Simulation summary

Q: What does r²SCAN give for a Ga atom (bonded to 6 O; 2.85 Å from the defect) at interstitial H (charge -1; as a hydroxyl; nearest metals Ga at 2.4 Å, Ga at 2.5 Å, Ga at 2.8 Å, Ga at 3.0 Å and Ga at 3.2 Å) in amorphous ternary oxide containing gallium and zinc in a mole ratio of 5 to 1 (remark: not checked against measurements; a learned potential made the glass; metals trap two of the electrons; includes a lasting rearrangement of the glass; without the cell's charged background, about 0.2 eV higher per unit of positive charge; with the core hole its sign may differ)?
A: The initial-state contribution to the Ga 1s binding energy shift from the average over Ga atoms in the defect-free film is -0.76 eV and the initial-state contribution to the Ga 1s binding energy shift, referenced to the same atom with no defect present is -0.17 eV.

Task: estimate the r²SCAN result for a Ga atom (bonded to 4 O; 3.89 Å from the defect) at interstitial H (charge +1; as a hydroxyl; nearest metals Ga at 2.4 Å, Zn at 2.5 Å, Ga at 2.6 Å, Zn at 3.1 Å and Zn at 3.1 Å) in amorphous Ga-Zn oxide (Ga:Zn = 1:1) (remark: not checked against measurements; a learned potential made the glass; includes a lasting rearrangement of the glass; without the cell's charged background, about 0.2 eV higher per unit of positive charge; with the core hole its sign may differ).
Answer: initial-state contribution to the Ga 1s binding energy shift from the average over Ga atoms in the defect-free film 0.06 eV and initial-state contribution to the Ga 1s binding energy shift, referenced to the same atom with no defect present 0.09 eV

Task: estimate the r²SCAN result for a Ga atom (bonded to 5 O; 3.26 Å from the defect) at interstitial H (charge -1; as a hydroxyl; nearest metals Ga at 2.4 Å, Ga at 2.5 Å, Ga at 2.7 Å, Ga at 3.3 Å and Ga at 3.3 Å) in a-Ga$_2$O$_3$ (remark: not checked against measurements; a learned potential made the glass; metals trap two of the electrons; includes a lasting rearrangement of the glass; without the cell's charged background, about 0.2 eV higher per unit of positive charge; with the core hole its sign may differ).
Answer: initial-state contribution to the Ga 1s binding energy shift from the average over Ga atoms in the defect-free film -0.41 eV and initial-state contribution to the Ga 1s binding energy shift, referenced to the same atom with no defect present -0.18 eV

Task: estimate the r²SCAN result for a Ga atom (bonded to 4 O; 3.90 Å from the defect) at interstitial H (charge +1; as a hydroxyl; nearest metals Ga at 2.4 Å, Zn at 2.5 Å, Zn at 2.6 Å, Ga at 2.8 Å and Ga at 3.1 Å) in amorphous ternary oxide containing gallium and zinc in a mole ratio of 2 to 1 (remark: not checked against measurements; a learned potential made the glass; without the cell's charged background, about 0.2 eV higher per unit of positive charge; with the core hole its sign may differ).
Answer: initial-state contribution to the Ga 1s binding energy shift from the average over Ga atoms in the defect-free film 0.08 eV and initial-state contribution to the Ga 1s binding energy shift, referenced to the same atom with no defect present 0.12 eV

Q: What does r²SCAN give for a Ga atom (bonded to 4 O; 3.00 Å from the defect) at interstitial H (charge +1; as a hydroxyl; nearest metals Ga at 2.5 Å, In at 2.5 Å, Ga at 2.7 Å, In at 2.7 Å and Ga at 3.0 Å) in amorphous ternary oxide containing indium and gallium in a mole ratio of 3 to 1 (remark: not checked against measurements; a learned potential made the glass; includes a lasting rearrangement of the glass; without the cell's charged background, about 0.2 eV higher per unit of positive charge; with the core hole its sign may differ)?
A: The initial-state contribution to the Ga 1s binding energy shift from the average over Ga atoms in the defect-free film is -0.52 eV and the initial-state contribution to the Ga 1s binding energy shift, referenced to the same atom with no defect present is -0.14 eV.

Task: estimate the r²SCAN result for a Ga atom (bonded to 5 O; 3.26 Å from the defect) at an O vacancy holding one H (charge +1; as H on metal; the missing O was bonded to 1 In and 2 Ga; nearest metals Ga at 1.8 Å, Ga at 1.9 Å, In at 2.1 Å, Ga at 3.0 Å and Ga at 3.3 Å) in amorphous ternary oxide containing indium and gallium in a mole ratio of 1 to 2 (remark: not checked against measurements; a learned potential made the glass; without the cell's charged background, about 0.2 eV higher per unit of positive charge; with the core hole its sign may differ).
Answer: initial-state contribution to the Ga 1s binding energy shift from the average over Ga atoms in the defect-free film -0.26 eV and initial-state contribution to the Ga 1s binding energy shift, referenced to the same atom with no defect present -0.10 eV

Q: What does r²SCAN give for a Ga atom (bonded to 5 O; 3.73 Å from the defect) at interstitial H (charge -1; as a hydroxyl; nearest metals Ga at 2.3 Å, In at 2.7 Å, In at 2.8 Å, In at 3.1 Å and Ga at 3.2 Å) in amorphous multicomponent oxide with In, Ga and Zn cations in a mole ratio of 2:3:1 (remark: not checked against measurements; a learned potential made the glass; it may ionize in a larger cell; metals trap two of the electrons, and in HSE06 such forms are almost never as stable as charge +1; without the cell's charged background, about 0.2 eV higher per unit of positive charge; with the core hole its sign may differ)?
A: The initial-state contribution to the Ga 1s binding energy shift from the average over Ga atoms in the defect-free film is -0.43 eV and the initial-state contribution to the Ga 1s binding energy shift, referenced to the same atom with no defect present is 0.05 eV.

Task: estimate the r²SCAN result for a Ga atom (bonded to 4 O; 3.14 Å from the defect) at an O vacancy (charge +2; the missing O was bonded to 4 Zn; nearest metals Zn at 2.2 Å, Zn at 2.6 Å, Zn at 2.8 Å, Ga at 3.1 Å and Zn at 3.3 Å) in amorphous Ga-Zn oxide (Ga:Zn = 1:2) (remark: not checked against measurements; a learned potential made the glass; includes a lasting rearrangement of the glass; without the cell's charged background, about 0.2 eV higher per unit of positive charge; with the core hole its sign may differ).
Answer: initial-state contribution to the Ga 1s binding energy shift from the average over Ga atoms in the defect-free film 0.38 eV and initial-state contribution to the Ga 1s binding energy shift, referenced to the same atom with no defect present -0.03 eV

Q: What does r²SCAN give for a Ga atom (neighbours O at 1.83, 1.97, 1.99, 2.00, 2.08 and 2.26 Å; nearest metal Ga at 2.83 Å; 2.69 Å from the defect) at interstitial H (charge +1; as a hydroxyl; nearest metals Ga at 2.4 Å, Ga at 2.6 Å, Ga at 2.7 Å, In at 2.8 Å and In at 2.9 Å) in amorphous In-Ga oxide (In:Ga = 1:5) (remark: not checked against measurements; a learned potential made the glass; without the cell's charged background, about 0.2 eV higher per unit of positive charge; with the core hole its sign may differ)?
A: The initial-state contribution to the Ga 1s binding energy shift from the average over Ga atoms in the defect-free film is -0.01 eV and the initial-state contribution to the Ga 1s binding energy shift, referenced to the same atom with no defect present is 0.26 eV.

Q: What does r²SCAN give for a Ga atom (bonded to 4 O; to 5 O without the defect; 3.99 Å from the defect) at an O vacancy holding one H (charge -1; as H on metal; the missing O was bonded to 1 In and 2 Ga; nearest metals Ga at 1.7 Å, Ga at 1.9 Å, In at 1.9 Å, In at 3.2 Å and In at 3.3 Å) in amorphous ternary oxide containing indium and gallium in a mole ratio of 2 to 1 (remark: not checked against measurements; a learned potential made the glass; it may ionize in a larger cell; metals trap two of the electrons, and in HSE06 such forms are almost never as stable as charge +1; without the cell's charged background, about 0.2 eV higher per unit of positive charge; with the core hole its sign may differ)?
A: The initial-state contribution to the Ga 1s binding energy shift from the average over Ga atoms in the defect-free film is -0.03 eV and the initial-state contribution to the Ga 1s binding energy shift, referenced to the same atom with no defect present is 0.01 eV.

Task: estimate the r²SCAN result for a Ga atom (bonded to 4 O; 3.20 Å from the defect) at an O vacancy with one H 2.6 Å away (charge -1; as H on metal; the missing O was bonded to 2 In and 2 Zn; the metals nearest to the vacant site are In at 1.6 Å, In at 2.0 Å, Zn at 2.2 Å, Zn at 2.3 Å and Ga at 3.4 Å) in underdense amorphous InGaZnO$_4$ of density 5.24 g/cm³ (remark: not checked against measurements; a learned potential made the glass; metals trap two of the electrons, and in HSE06 such forms are almost never as stable as charge +1; without the cell's charged background, about 0.2 eV higher per unit of positive charge; with the core hole its sign may differ).
Answer: initial-state contribution to the Ga 1s binding energy shift from the average over Ga atoms in the defect-free film 0.02 eV and initial-state contribution to the Ga 1s binding energy shift, referenced to the same atom with no defect present 0.22 eV

Q: What does r²SCAN give for a Ga atom (bonded to 4 O; 2.60 Å from the defect) at an O vacancy holding two H (charge +2; as one H on metal and a hydroxyl; the missing O was bonded to 1 Ga and 3 Zn; nearest metals Zn at 1.9 Å, Zn at 2.0 Å, Zn at 2.3 Å, Ga at 3.1 Å and Zn at 3.4 Å) in amorphous multicomponent oxide with In, Ga and Zn cations in a mole ratio of 2:1:3 (remark: not checked against measurements; a learned potential made the glass; without the cell's charged background, about 0.2 eV higher per unit of positive charge; with the core hole its sign may differ)?
A: The initial-state contribution to the Ga 1s binding energy shift from the average over Ga atoms in the defect-free film is 0.13 eV and the initial-state contribution to the Ga 1s binding energy shift, referenced to the same atom with no defect present is 0.15 eV.